Computed values

formula; case; method; remark; result
Ga solute at the (10-12)[1-210] symmetrical tilt grain boundary in hcp Ru; one solute atom per 0.69 nm²; r2SCAN; not checked against measurements; free-surface segregation energy, ΔE_seg^FS, relative to substitutional solute in bulk Ru, with the solute where cleavage leaves it (negative = segregation favored) -1.19 eV
magnesium at the coincidence-lattice interface between Ru(0001) and the Ta-terminated (0001) face of WC-type TaN; one solute atom per 1.01 nm², matched at 16:13 surface cells, rotated by 13.9°, TaN strained by 2.2% and 2.2%; r2SCAN; "not checked against measurements; an idealized interface, with no sites tried inside the TaN; the host has moments that may be an artifact; the conductor would break within itself first"; free-surface segregation energy of a solute from a substitutional site in bulk Ru to the Ru fracture surface (negative if bound) -1.75 eV